Computed values

At the DFT-HSE06 level, the H–C complex (Hᵢ–C_Si) in Si (overall spin moment 1 μB when the defect charge is 0, 0 μB when it is -1) (remark: such values missed their lab check) shows a relaxation energy (charge 0, from the geometry of charge -1) of 0.11 eV, a Huang Rhys factor (charge 0, from the geometry of charge -1) of 5.1, an effective phonon energy (charge 0, along the 0/-1 configuration coordinate) of 22 meV, a relaxation energy (charge -1, from the geometry of charge 0) of 0.07 eV, a Huang Rhys factor (charge -1, from the geometry of charge 0) of 3.7 and an effective phonon energy (charge -1, along the 0/-1 configuration coordinate) of 19 meV.

At the DFT-HSE06 level, Hg on Si's site in α-quartz SiO2 (P3221) (net spin 1 μB at charge -1 and 0 μB at charge -2, in a metastable form at charge -1) (remark: such values missed their lab check) shows a relaxation energy (charge -1, from the geometry of charge -2) of 0.92 eV, a Huang Rhys factor (charge -1, from the geometry of charge -2) of 40, an effective phonon energy (charge -1, along the -1/-2 configuration coordinate) of 16 meV, a relaxation energy (charge -2, from the geometry of charge -1) of 1.01 eV, a Huang Rhys factor (charge -2, from the geometry of charge -1) of 41 and an effective phonon energy (charge -2, along the -1/-2 configuration coordinate) of 18 meV.

According to DFT-r2SCAN, S on O's site in monoclinic HfO2 (P21/c) (on the O site with 3 Hf neighbours at a mean 2.08 Å, net spin 1 μB at charge +5 and 0 μB at charge +4) (remark: it has rearranged away from the named sites; one charge is never the lowest (negative U); the same atoms are lower as another defect; an unsure charge correction; one charge would lose its carrier to a band; from an extrapolated curve; such values missed their lab check) has a relaxation energy (charge +5, from the geometry of charge +4) of 1.08 eV and a Huang Rhys factor (charge +5, from the geometry of charge +4) of 30.

At the DD-r2SCAN level, interstitial C in β-Si3N4 (P63/m) (net spin 1 μB at charge +3 and 0 μB at charge +2, in a metastable form at charge +2) (remark: such values missed their lab check) shows a relaxation energy (charge +3, from the geometry of charge +2) of 1.70 eV, a Huang Rhys factor (charge +3, from the geometry of charge +2) of 23, an effective phonon energy (charge +3, along the +3/+2 configuration coordinate) of 68 meV, a relaxation energy (charge +2, from the geometry of charge +3) of 1.68 eV, a Huang Rhys factor (charge +2, from the geometry of charge +3) of 20 and an effective phonon energy (charge +2, along the +3/+2 configuration coordinate) of 80 meV.

According to DFT-r2SCAN, a missing O atom in InGaZnO₄ (P2/m) (cation-ordered model, O sublattice site surrounded by 1 Ga + 3 In at 2.15 Å on average, spin moment 0 μB at charge +2 and 1 μB at charge +1, higher-energy local minimum at charge +1) (remark: one charge is never the lowest (negative U); one charge would lose its carrier to a band; from an extrapolated curve; such values missed their lab check) has a relaxation energy (charge +1, from the geometry of charge +2) of 0.59 eV and a Huang Rhys factor (charge +1, from the geometry of charge +2) of 23.

At the DFT-r2SCAN level, a S-for-O substitution in corundum (Al₂O₃) (overall spin moment 0 μB when the defect charge is +4, 1 μB when it is +3) (remark: it has rearranged away from the named sites; one charge is never the lowest (negative U); an unsure charge correction; such values missed their lab check) shows a relaxation energy (charge +4, from the geometry of charge +3) of 2.61 eV, a Huang Rhys factor (charge +4, from the geometry of charge +3) of 45, an effective phonon energy (charge +4, along the +4/+3 configuration coordinate) of 54 meV, a relaxation energy (charge +3, from the geometry of charge +4) of 2.27 eV, a Huang Rhys factor (charge +3, from the geometry of charge +4) of 53 and an effective phonon energy (charge +3, along the +4/+3 configuration coordinate) of 38 meV.

At the HISS level, Ag on Ga's site in beta-Ga2O3 (C2/m) (on the Ga site with 6 O neighbours at a mean 2.00 Å, net spin 1 μB at charge +1 and 2 μB at charge 0) (remark: such values missed their lab check) shows a relaxation energy (charge +1, from the geometry of charge 0) of 1.01 eV, a Huang Rhys factor (charge +1, from the geometry of charge 0) of 20, an effective phonon energy (charge +1, along the +1/0 configuration coordinate) of 43 meV, a relaxation energy (charge 0, from the geometry of charge +1) of 1.19 eV, a Huang Rhys factor (charge 0, from the geometry of charge +1) of 25 and an effective phonon energy (charge 0, along the +1/0 configuration coordinate) of 42 meV.

At the DFT-HSE06 level, a missing O atom in monoclinic ZrO₂ (O site surrounded by 4 Zr atoms averaging 2.21 Å away, m_tot(q = +1) = 1 μB, m_tot(q = 0) = 0 μB, q = +1 not in its ground-state configuration) (remark: such values missed their lab check) shows a relaxation energy (charge +1, from the geometry of charge 0) of 0.90 eV, a Huang Rhys factor (charge +1, from the geometry of charge 0) of 21, an effective phonon energy (charge +1, along the +1/0 configuration coordinate) of 35 meV, a relaxation energy (charge 0, from the geometry of charge +1) of 0.89 eV, a Huang Rhys factor (charge 0, from the geometry of charge +1) of 20 and an effective phonon energy (charge 0, along the +1/0 configuration coordinate) of 36 meV.

According to DD-r2SCAN, the H–vacancy complex (Hᵢ–v_N) in GaN (overall spin moment 0 μB when the defect charge is +2, 1 μB when it is +1) (remark: one charge is never the lowest (negative U); such values missed their lab check) has a relaxation energy (charge +2, from the geometry of charge +1) of 1.32 eV.

At the DFT-r2SCAN level, a missing Ge atom in zinc-blende SiGe (ordered alloy, total magnetic moment 2 μB for q = -2 and 1 μB for q = -3) (remark: the same atoms are lower as another defect; the spin is unsure; it has rearranged away from the named sites; such values missed their lab check) shows a relaxation energy (charge -3, from the geometry of charge -2) of 0.76 eV.

At the DD-r2SCAN level, a carbon divacancy (v_C–v_C) in 4H-SiC (P6₃mc) (on a hexagonal C lattice site and a quasi-cubic C lattice site, respectively, total spin moment 1 μB in the +3 charge state and 0 μB in the +2 charge state) (remark: the pair isn't bound at some charges; such values missed their lab check) shows a relaxation energy (charge +3, from the geometry of charge +2) of 0.65 eV and a relaxation energy (charge +2, from the geometry of charge +3) of 0.64 eV.